First-principles data

Rb$_{2}$W$_{3}$O$_{9}$(TeO$_{3}$) (No. 159)
functional: r2SCAN meta-GGA
density of states effective mass for electrons: 12 mₑ
CB effective density of states at 300 K: 1.1e+21 cm^-3
energy of the next conduction band above the lowest one: 0.00 eV
valence-band hole effective mass: 8.1 mₑ
hole DOS mass m$_{dh}$: 11 mₑ
N$_{v}$ at 300 K: 8.6e+20 cm^-3

Sr$_{4}$PS$_{2}$Cl (No. 139)
functional: r2SCAN+rVV10
density of states effective mass for electrons: 0.70 mₑ
CB effective density of states at 300 K: 1.5e+19 cm^-3
energy of the next conduction band above the lowest one: 0.00 eV
valence-band hole effective mass: 0.65 mₑ
hole DOS mass m$_{dh}$: 1.1 mₑ
N$_{v}$ at 300 K: 2.9e+19 cm^-3